DFT results

Br6CuErLi2 [C2, monoclinic] | r²SCAN+rVV10 | cell volume per atom 25.5 Å³ per atom
K3NaO8Ru2 [C2/c, monoclinic] | r2SCAN | cell volume per atom 16.5 Å³ per atom
O3PdSr2 [Immm, orthorhombic] | TASK | computed band gap 0.58 eV
HgZnBe2Se4 [I-42m] | r²SCAN+rVV10 | cell volume per atom 21.0 Å³ per atom
YbMg2Bi2 [P-3m1], (20-21) surface | r2SCAN | work function 3.67 eV
Ge3RhTb3 [C2/m, monoclinic] | r2SCAN (remark: 4f moments left out) | magnetization M 0.00 μ_B/atom
CaCu2SiSe4 [I-42m] | r2SCAN | cell volume per atom 23.0 Å³ per atom
NdAl3(BO3)4 (neodymium aluminum borate) [R32, rhombohedral] | r²SCANh, of the electrons alone, at long wavelengths | optical birefringence 0.071 | refractive index (RI) 1.746 [experiment: refractive index = 1.79 (huntite, in the basal plane)]
Ba2O8Ti3 [P4bm, tetragonal] | HSE06 | computed Eg^dir 5.57 eV | bandgap calculated with spin–orbit coupling (SOC) 5.47 eV
HgSSeZn [R3m, rhombohedral], temperature: 300 | Boltzmann equation in the hybrid HSE06 | orientation-averaged phonon thermal conductivity at room temperature calculated with the HSE06 hybrid functional 1.6 W/(m K) | lattice thermal conductivity along the least conductive direction at room temperature (BTE, HSE06) 1.34 W/(m K) | highest-to-lowest directional ratio of lattice thermal conductivity κl at room temperature obtained by solving the BTE with HSE06 1.26 | average fractional linewidth Γ/ω at room temperature from the HSE06 phonon BTE 5.80 % | proportion of lattice thermal conductivity due to interband phonon tunnelling at room temperature (Boltzmann transport, HSE06) 5.00 %
olivine-type calcium orthogermanate | r²SCAN0 (remark: without LO-TO splitting) | maximum zone-center phonon frequency (no LO-TO splitting) 787 cm-1
Al2CoFe4 [R-3m, rhombohedral], (01-15) facet | r2SCAN | specific surface energy 2.23 J m⁻²
TiW [Cmmm, orthorhombic], wavelength: 555, thickness: 200 | PBEsol, for the best-conducting or the mean polarisation (remark: above a zero of ε1 at 2.32 eV that is too damped to count) | lowest plasmon energy (best-conducting or mean polarization) 10.06 eV
Cu2Al3 [P-3m1] | r2SCAN | rms Fermi velocity 10.67 10⁵ m/s | a-axis plasma energy ħω_p 6.42 eV | ωp,b 6.42 eV | c-axis plasma frequency 5.79 eV
O8Sr2Ti3 [Pmmn, orthorhombic] | r2SCAN | shear modulus of elasticity 74 GPa | tensile modulus 185 GPa
Ba4P4Si [P-43n, cubic] | r²SCAN+rVV10 | lattice thermal conductivity along the a axis at room temperature from the Boltzmann transport equation with r2SCAN 2.42 W/(m K) | lattice thermal conductivity along the b axis at room temperature (BTE, r2SCAN) 2.42 W/(m K) | c-axis κ_lat at room temperature from first-principles Boltzmann transport (r²SCAN) 2.42 W/(m K) | phonon mean free path at 50% cumulative lattice thermal conductivity at room temperature (BTE, r2SCAN) 97.8 nm | κL (avg., isotopically pure, 300 K, r2SCAN-BTE) 2.42 W/(m K) | four-phonon scattering fraction for heat-carrying modes at room temperature from the Boltzmann transport equation with r2SCAN 4.6 %